[RPBE ΔSCF on r2SCAN+rVV10 geometries] bare Co(0001), O atom (in Cl3OW; bonded to W, and to Co of the surface) of reacted WOCl4 (split into Cl3OW (on Co) and Cl (on Co)), coverage 1.19 per nm² (remark: its lab check passed, but had no case like this; other products may be lower): O 1s core-level binding energy (CLBE, Fermi-level reference, aligned to one measured peak) = 530.31 eV
[transition-state theory on rev-vdW-DF2//r2SCAN+rVV10] α-cristobalite SiO2(101) with 4.9 single silanols per nm², reaction O-H* + MnCp2 → O-Mn(C5H5)* + CpH (first ligand exchange), 1.63 nm² cell (remark: r2SCAN+rVV10 missed its lab check on barriers; a spin crossing wasn't calculated): log10[k(100 °C)/s⁻¹], starting from the adsorbed state = -4.3, log10[k(200 °C)/s⁻¹], starting from the adsorbed state = -0.4, log10[k(300 °C)/s⁻¹], starting from the adsorbed state = 2.1, log10[k(400 °C)/s⁻¹], starting from the adsorbed state = 3.8
[RPBE//r2SCAN+rVV10] clean Al(100) surface after uptake of 12.6 I atoms/nm², reaction HI(g) → I(surface) + 1/2 H2(g), surface area of 1.27 nm² per cell (remark: r2SCAN+rVV10 missed its lab check; a lower structure may exist; a rebuilt layer, which a real surface needn't reach): coverage-averaged reaction energy, 0 → this coverage = -0.71 eV
[LAK on r2SCAN geometries] AlP (F-43m) with Zn on 6.25% of the Al sites (1.5×10²¹ cm⁻³), periodic array of neutral dopants, at the undoped r2SCAN lattice, no spin-orbit coupling (remark: not checked against measurements): change in energy with doping of the lowest level arising from valence band edge splitting = -0.524 eV, VBM spectral weight (lowest split component) = 10 %, energy shift upon doping of the second-lowest component of the split valence band maximum = 0.205 eV, spectral weight in the next-to-lowest level arising from valence band edge splitting = 88 %